{"formula": "Pt5ZnAl2", "sg": "#65", "case": "neutral Zn-site vacancy (VZn), periodic cell with 32 atoms", "xc": "r2SCAN", "N(E) within ~0.4 eV of EF [states/eV per atom]": 0.323}
{"formula": "CaTa2Ru3", "sg": "P4/mmm", "xc": "mBEEF", "N(E) within ~0.4 eV of EF [states/eV per atom]": 0.517}
{"formula": "BaCaAu10", "sg": "#47", "case": "neutral Au-site vacancy (VAu) (site 2 of 5), periodic cell with 24 atoms", "xc": "HSE06", "N(E) within ~0.4 eV of EF [states/eV per atom]": 0.299}
{"formula": "Ag7Au2Cu6", "sg": "#146", "xc": "EAM (force field)", "maximum phonon frequency at Γ (simulation cell) [cm-1]": 215.5, "formation energy referenced to the P-3m1 phases of Au3Cu2 and Ag3Cu2 [meV atom⁻¹]": 7.558}
{"formula": "SbAs3Te6", "sg": "#11", "case": "Pb-for-Sb substitution (PbSb), site fraction 1/4", "xc": "r2SCAN+D3(BJ)", "ΔE_sub [eV]": -0.3}
{"formula": "Y4AgAl3", "sg": "P4/mmm", "case": "(110) surface, 12.6 Å film", "xc": "r2SCAN", "work function Φ [eV]": 3.5}
{"formula": "V2RhGa(1 0 0)", "sg": "#139", "case": "10.3-Å-thick slab", "xc": "PBEsol", "surface energy γ [J/m^2]": 2.4}
{"formula": "Hf2ZrSn2S10", "sg": "#8", "case": "neutral S-site vacancy (VS) (site 3 of 10), 30-atom supercell, referenced to the pure elements", "xc": "LDA", "remark": "doubtful: it includes the strain energy of another functional's geometry", "ΔEf [eV]": 2.0}